Simulation summary

[LAK] CdPbSeTe in P3m1, (11-20) surface, 11.6 Å film: ionization potential = 4.97 eV
[HSE06@PBE] Al6As4SbP in No. 8, (010) slab, slab thickness = 18.4 Å: ionization potential = 5.55 eV
[r2SCAN meta-GGA] Ga2Al2GeO8 in No. 12, (001) slab, slab thickness = 22.9 Å: ionization potential = 6.99 eV
[GGA-PBEsol] ordered SrZr0.5Ti0.5O3 in No. 87, (100) slab, slab thickness = 5.6 Å: ionization potential = 5.44 eV
[GGA-PBE] Ga2NAs in No. 156, (11-20) slab, slab thickness = 5.4 Å: ionization potential = 5.06 eV
[HSEsol] zinc-blende Si0.5Ge0.5, (110) slab, 7.9 Å slab, dangling bonds saturated with H: ionization potential = 5.02 eV
[revTPSS] W2MoTe3SSe2, sheet (remark: doubtful): ionization potential = 4.82 eV
[DFT-LDA] YNbO4 in P2/c, (001) surface, 10.6 Å film: ionization potential = 7.52 eV